Simulation summary

compound & symmetry & method & result \\
\hline
Cu$_2$Sn$_3$ & P$\bar{3}$m1 & HSE06 hybrid DFT & mean density of states in a window of roughly ±0.2 eV centred on E$_F$ 0.364 states/eV per atom \\
SnVSe$_2$Te$_2$ & P3m1 & DFT-LDA & mean density of states in a window of roughly ±0.2 eV centred on E$_F$ 0.618 states/eV per atom; spin polarization near the Fermi level -17.77 %; largest single-site spin moment (m$_{max}$) 0.719 μB \\